Q: What does r²SCAN with spin–orbit coupling give for electrons in ScAs$_3$O$_9$ in Cc, monoclinic?
A: The Seebeck coefficient at 300 K (doping 1e+18 per cm³) is -434 μV/K, the Seebeck coefficient at 300 K (doping 1e+19 per cm³) is -242 μV/K, the Seebeck coefficient at 300 K (doping 1e+20 per cm³) is -86 μV/K and the Seebeck coefficient at 300 K (doping 1e+21 per cm³) is -14 μV/K.

Task: estimate the r²SCAN with spin–orbit coupling result for electrons in paracostibite (CoSbS) (remark: The undoped crystal's own electrons and holes change the coefficient by 10 μV/K or more up to 10¹⁸ per cm³ at 600 K and up to 10²⁰ at 900 K, and the second set's often at heavier doping and lower temperature too. Those values hang on the gap, and on giving electrons and holes the same relaxation time. r2SCAN usually makes a gap too narrow. HSE06 gives these bands a gap of 1.32 eV).
Answer: Seebeck coefficient at 300 K (doping 1e+18 per cm³) -608 μV/K, Seebeck coefficient at 300 K (doping 1e+19 per cm³) -410 μV/K, Seebeck coefficient at 300 K (doping 1e+20 per cm³) -218 μV/K and Seebeck coefficient at 300 K (doping 1e+21 per cm³) -94 μV/K

Q: What does r²SCAN with spin–orbit coupling give for holes in Zr$_2$NiRuSb$_2$ in I$\bar{4}$2d, tetragonal (remark: The undoped crystal's own electrons and holes change the coefficient by 10 μV/K or more up to 10¹⁸ per cm³ at 600 K and up to 10¹⁹ at 900 K, and the second set's often at heavier doping and lower temperature too. Those values, of which some even have their sign reversed, hang on the gap, and on giving electrons and holes the same relaxation time. HSE06 gives these bands a gap of 0.83 eV)?
A: The Seebeck coefficient at 300 K (doping 1e+18 per cm³) is 458 μV/K, the Seebeck coefficient at 300 K (doping 1e+19 per cm³) is 269 μV/K, the Seebeck coefficient at 300 K (doping 1e+20 per cm³) is 137 μV/K and the Seebeck coefficient at 300 K (doping 1e+21 per cm³) is 107 μV/K.

Task: estimate the DFT-HSE06 result for holes in TmH$_3$ in P$\bar{3}$c1, trigonal.
Answer: Seebeck coefficient at 300 K (doping 1e+18 per cm³) 213 μV/K, Seebeck coefficient at 300 K (doping 1e+19 per cm³) 165 μV/K and Seebeck coefficient at 300 K (doping 1e+20 per cm³) 47 μV/K

Task: estimate the r²SCAN with spin–orbit coupling result for holes in A-type Pr$_2$O$_3$.
Answer: Seebeck coefficient at 300 K (doping 1e+18 per cm³) 721 μV/K, Seebeck coefficient at 300 K (doping 1e+19 per cm³) 524 μV/K, Seebeck coefficient at 300 K (doping 1e+20 per cm³) 339 μV/K and Seebeck coefficient at 300 K (doping 1e+21 per cm³) 190 μV/K

Q: What does r²SCAN with spin–orbit coupling give for holes in Hf$_2$N$_2$Se in P6$_3$/mmc, hexagonal (remark: The undoped crystal's own electrons and holes change the coefficient by 10 μV/K or more up to 10¹⁸ per cm³ at 900 K, and the second set's often at heavier doping and lower temperature too. Those values hang on the gap, and on giving electrons and holes the same relaxation time. r2SCAN usually makes a gap too narrow. HSE06 gives these bands a gap of 1.42 eV)?
A: The Seebeck coefficient at 300 K (doping 1e+18 per cm³) is 412 μV/K, the Seebeck coefficient at 300 K (doping 1e+19 per cm³) is 227 μV/K, the Seebeck coefficient at 300 K (doping 1e+20 per cm³) is 101 μV/K and the Seebeck coefficient at 300 K (doping 1e+21 per cm³) is 36 μV/K.

Q: What does r²SCAN with spin–orbit coupling give for n-type conduction in ZnSrBaP2 in No. 36 (remark: The undoped crystal's own electrons and holes change the coefficient by 10 μV/K or more up to 10¹⁸ per cm³ at 900 K, and the second set's often at heavier doping and lower temperature too. Those values hang on the gap, and on giving electrons and holes the same relaxation time. r2SCAN usually makes a gap too narrow. HSE06 gives these bands a gap of 1.28 eV)?
A: The Seebeck coefficient at 300 K (doping 1e+18 per cm³) is -403 μV/K, the Seebeck coefficient at 300 K (doping 1e+19 per cm³) is -213 μV/K and the Seebeck coefficient at 300 K (doping 1e+20 per cm³) is -73 μV/K.

Q: What does r²SCAN with spin–orbit coupling give for holes in Sr$_3$(BO$_3$)$_2$ in R$\bar{3}$c, rhombohedral?
A: The Seebeck coefficient at 300 K (doping 1e+18 per cm³) is 706 μV/K, the Seebeck coefficient at 300 K (doping 1e+19 per cm³) is 508 μV/K, the Seebeck coefficient at 300 K (doping 1e+20 per cm³) is 311 μV/K and the Seebeck coefficient at 300 K (doping 1e+21 per cm³) is 130 μV/K.